We ran DFT-r2SCAN on the (10-13) surface plane of Ir₃Zn₂Si (iridium zinc silicide) (P-3m1) and found that its surface energy is 2.0 J/m2.